formula & symmetry & theory & result \\
\hline
K3BN2 & R-3c & r2SCAN meta-GGA & density-of-states mass of conduction electrons 0.47 mₑ; conduction-band effective DOS at 300 K 8.2e+18 cm^-3; energy separation between the two lowest conduction bands 1.86 eV; m_h* 8.4 mₑ; m_dh* 16 mₑ; effective DOS N_v (T = 300 K) 1.6e+21 cm^-3 \\
C3H6N10O & P21/c & r2SCAN+rVV10 & density-of-states mass of conduction electrons 9.5 mₑ; conduction-band effective DOS at 300 K 7.3e+20 cm^-3; energy separation between the two lowest conduction bands 0.00 eV; m_h* 9.1 mₑ; m_dh* 5.8 mₑ; effective DOS N_v (T = 300 K) 3.5e+20 cm^-3 \\
RhAgLi2Cl6 & R3 & r2SCAN meta-GGA & density-of-states mass of conduction electrons 6.9 mₑ; conduction-band effective DOS at 300 K 4.5e+20 cm^-3; energy separation between the two lowest conduction bands 0.19 eV; m_h* 6.4 mₑ; m_dh* 17 mₑ; effective DOS N_v (T = 300 K) 1.7e+21 cm^-3 \\
ordered RbNaTe0.5S0.5 & P4mm & r2SCAN+rVV10 & density-of-states mass of conduction electrons 0.28 mₑ; conduction-band effective DOS at 300 K 3.6e+18 cm^-3; energy separation between the two lowest conduction bands 1.03 eV; m_h* 1.5 mₑ; m_dh* 4.6 mₑ; effective DOS N_v (T = 300 K) 2.5e+20 cm^-3 \\
C2H7IN6 & Pna21 & r2SCAN+rVV10 & density-of-states mass of conduction electrons 12 mₑ; conduction-band effective DOS at 300 K 1e+21 cm^-3; energy separation between the two lowest conduction bands 0.00 eV; m_h* 3.2 mₑ; m_dh* 7.1 mₑ; effective DOS N_v (T = 300 K) 4.8e+20 cm^-3 \\
CuNaKF6 & P312 & r2SCAN meta-GGA & density-of-states mass of conduction electrons 15 mₑ; conduction-band effective DOS at 300 K 1.4e+21 cm^-3; energy offset to the CBM of the other spin channel 0.55 eV; m_h* 36 mₑ; m_dh* 16 mₑ; effective DOS N_v (T = 300 K) 1.7e+21 cm^-3 \\
AmAl3SrO7 & Cmm2 & r2SCAN meta-GGA & density-of-states mass of conduction electrons 21 mₑ; conduction-band effective DOS at 300 K 2.4e+21 cm^-3; energy separation to the next conduction band of the same spin 0.00 eV; m_dh* 23 mₑ; effective DOS N_v (T = 300 K) 2.8e+21 cm^-3; splitting between the top valence band and the next same-spin band 0.00 eV \\
Cs5In(P2Se6)2 & P42/m & r2SCAN+rVV10 & density-of-states mass of conduction electrons 0.80 mₑ; conduction-band effective DOS at 300 K 1.8e+19 cm^-3; energy separation between the two lowest conduction bands 0.19 eV; m_h* 1.8 mₑ; m_dh* 2.3 mₑ; effective DOS N_v (T = 300 K) 9e+19 cm^-3 \\